r²SCAN ΔSCF on r²SCAN+rVV10 geometries predicts that a surface Hf atom (bonded to 6 O, and to N of the adsorbate; 1.8 Å below the adsorbate-free surface's top heavy atom) beside the adsorbed product of the step O-H* + O-Sn(NMe2)3* → (O)2Sn(NMe2)2* + HNMe2 (earlier: Sn(NMe2)4 binds at O-H and loses NMe2 as HNMe2) on hydroxylated monoclinic HfO2(-111) surface (2.3 terminal OH/nm², 2.3 bridging OH/nm²) (θ = 0.76 nm⁻²) (remark: its lab check passed, but had no case like this; its calibration, in a metal, may not carry over; the product may have lower forms; less sure for a transition metal in a compound) has a BE(Hf 4f7/2) relative to E_vac of the surface prior to adsorption (single-line experimental calibration) of 21.39 eV.
HSE06 ΔSCF on r²SCAN+rVV10 geometries predicts that a Hf atom (in C6H16HfN2O; bonded to O and 2 N, and to 2 O of the surface) of the adsorbed product of the step O-Hf(NEtMe)3* + O → O-HfO(NEtMe)2* + NEtMe (earlier: Hf(NEtMe)4 binds at O-H and loses NEtMe as HNEtMe) on α-cristobalite SiO2(101) with 4.9 single silanols per nm² (coverage 0.61 per nm²) (remark: its lab check passed, but had no case like this; its calibration, in a metal, may not carry over; the product may have lower forms; less sure for a transition metal in a compound) has a BE(Hf 4f7/2) relative to E_vac of the surface prior to adsorption (single-line experimental calibration) of 21.36 eV.
HSE06 ΔSCF on r²SCAN+rVV10 geometries predicts that a Hf atom (in C8H25HfN4; bonded to 4 N, and to O of the surface) of reacted Hf(NMe2)4 (turned into C8H25HfN4 (with H from the slab, on O)) on OH/H-terminated Si0.5Ge0.5(100) (OH on Si and H on Ge of each dimer, alternating sides along the row) (θ = 0.82 nm⁻²) (remark: its lab check passed, but had no case like this; one random arrangement of the alloy; its calibration, in a metal, may not carry over; other products may be lower; less sure for a transition metal in a compound) has a BE(Hf 4f7/2) relative to E_vac of the surface prior to adsorption (single-line experimental calibration) of 19.79 eV.
HSE06 ΔSCF on r²SCAN+rVV10 geometries predicts that a Hf atom (bonded to 3 N and C, and to 3 N of the surface) of intact adsorbed HfCp(NMe2)3 on beta-Si3N4 (0001) (clean surface) (θ = 0.67 nm⁻²) (remark: its lab check passed, but had no case like this; the surface is metastable, as it has a lower form; partly dissociated, with a bond stretched by over 18%; its calibration, in a metal, may not carry over; at best metastable, as a reacted form is lower; less sure, as electrons probably drifted into a level that the hole pulls down; less sure for a transition metal in a compound) has a BE(Hf 4f7/2) relative to E_vac of the surface prior to adsorption (single-line experimental calibration) of 22.25 eV.